compound & symmetry & system & method & remark & result \\
\hline
CaSn$_4$Te$_5$ & I4/mmm, #139 & (0 0 1) facet, against: InP & band alignment in G0W0 (on r²SCAN's bands) & about 0.5 eV less on a face of like energy & conduction-band discontinuity ΔE$_C$ with respect to InP (one-shot GW) 0.67 eV \\
cubic BaSnO$_3$ & - & (1 0 0) facet, against: InP & band alignment in G0W0 (on r²SCAN's bands) & from the mean of two faces 2.0 eV apart & conduction-band discontinuity ΔE$_C$ with respect to InP (one-shot GW) 1.34 eV; G0W0 valence band offset (hole barrier) from InP 0.25 eV; limiting band-offset barrier for carriers from InP (G₀W₀) 0.25 eV \\